We ran RPBE//rev-vdW-DF2 on HCOO adsorbed on Rh(111) already carrying 4.0 CH3C adsorbates per square nanometre (cell cross-section 1.01 nm^2) (remark: the same calculation in rev-vdW-DF2 missed its lab check on clean surfaces) and found that its formation energy E_f with respect to gaseous H2O, CH4 and H2 is 2.19 eV and its adsorption energy relative to that on the clean surface (positive = destabilized) is 0.19 eV.
We ran optB88-vdW//rev-vdW-DF2 on CH3C(CH3)(O)NC(CH3)N on Cu(111) (remark: the same calculation in rev-vdW-DF2 missed its lab check) and found that its formation energy (gas-phase reference states: CH4, NH3, H2O, H2) is 5.35 eV.
We ran RPBE//rev-vdW-DF2 on CH2N on a C54 TiSi2(131) surface terminated by both Si and Ti atoms (indexed with a < b < c) (remark: the same calculation in rev-vdW-DF2 missed its lab check) and found that its formation energy E_f with respect to gaseous CH4, NH3 and H2 is 0.97 eV.
When O at an interstitial site in amorphous In-Ga-Zn oxide (In:Ga:Zn = 3:2:1 at. ratio) (at a site where it rests at charge 0 as a peroxide ion, with O bonded to In at 2.14 Å, In at 2.14 Å, and O bonded to Zn at 1.96 Å, In at 2.24 Å, Zn at 2.30 Å, Fermi level at the conduction band minimum, against ½O2) is calculated with HISS (remark: a learned potential made the glass; not checked against measurements, and a related check on crystals missed; one site in one model), the formation energy in charge state 0 is 1.19 eV and the formation energy in charge state -2 is -1.80 eV.
We ran DD-PBE0 on F at an interstitial site in amorphous In-Ga-Zn oxide (In:Ga:Zn = 1:4:1 at. ratio) (mean over sites, EF = E_CBM, vs. ½F2) (remark: a learned potential made the glass; not checked against measurements) and found that its formation energy in charge state -1 is -3.94 eV.
We ran RPBE//rev-vdW-DF2 on Ru(CH3NC(CH3)NCH2)(Me-amd) adsorbed on Ru(0001) (Me-amd: N,N'-dimethylacetamidinate) (remark: the same calculation in rev-vdW-DF2 missed its lab check) and found that its energy of formation from Ru(s), CH4(g), NH3(g) and H2(g) is 11.91 eV.
When Al(acac) adsorbed on Mo(111) (acac: acetylacetonate) is calculated with r2SCAN+rVV10//rev-vdW-DF2 (remark: the same calculation in rev-vdW-DF2 missed its lab check), the energy of formation from Al(s), CH4(g), H2O(g) and H2(g) is 1.31 eV.
We ran rev-vdW-DF2 on the CH adsorbate on the Al/Sc-terminated Al3Sc(111) facet (remark: this method missed its lab check) and found that its formation energy relative to CH4(g) and H2(g) is 1.30 eV.